Calculated properties

Within r²SCAN, VTa₃O₁₀ [Pm] (-3% biaxial strain in the (001) plane) is found to have a calculated band gap Eg of 1.86 eV.